Calculated properties

HISS run on AgInSe2 (space group Pna21), (100) surface, 3.7 Å film (remark: doubtful: it includes the strain energy of another functional's geometry) finished: surface energy = 0.29 J/m²
GGA-PBEsol run on TaInO4 (space group No. 12), (001) surface, 19.9 Å film finished: surface energy = 1.10 J/m²
HISS run on Ti4NO (space group No. 109), (110) surface, 12.3 Å film (remark: doubtful: it includes the strain energy of another functional's geometry) finished: surface energy = 2.86 J/m²
r2SCAN+SOC run on Ag4AuPd (space group No. 12), (100) surface, 4.3 Å film (remark: doubtful: it includes the strain energy of another functional's geometry) finished: surface energy = 1.12 J/m²
HSE run on La5SiTe4 (space group No. 87), (110) surface, 14.2 Å film (remark: doubtful: it includes the strain energy of another functional's geometry) finished: surface energy = 0.55 J/m²
optPBE-vdW run on InSn (space group P-6m2), (11-20) surface, 14.6 Å film (remark: doubtful: it includes the strain energy of another functional's geometry) finished: surface energy = 0.38 J/m²
GGA-PBEsol run on SnAg2Se3 (space group No. 43), (010) surface, 19.2 Å film finished: surface energy = 0.31 J/m²
vdW-DF3-opt1 run on CuIr2Nb (space group No. 139), (100) surface, 5.9 Å film (remark: doubtful: it includes the strain energy of another functional's geometry) finished: surface energy = 3.05 J/m²